hybrid DFT (HSE06) gives a potassium-on-barium substitution in hexagonal BaMgAu (space group #187) (1 in 8) a DOS near E_F (about ±0.4 eV) of 0.610 states/eV per atom. DFT (r2SCAN) predicts that a (100)-oriented surface of tetragonal LaPtAlSi2 (space group #107) (13.0 Å film) has a nearest-neighbor distance averaged over all atoms of 2.590 Å, a slab thickness between the outermost nuclei of 11.14 Å and a shortest interatomic distance of 2.331 Å. DFT-PBEsol gives tetragonal Zr3Sb4 (space group #139) an E_f of -0.64 eV per atom. DFT (r2SCAN) predicts that a tantalum-on-titanium substitution (site 5 of 5) in orthorhombic Ti7VSi8 (space group #47) (1 in 14) has a cell parameter a of 4.195 Å, a unit-cell parameter b of 7.169 Å, a length of lattice vector c of 7.579 Å, a ⟨d⟩ from the doped site to its 12 NNs of 2.766 Å and a ΔV_atom/V_atom of 0.602 %.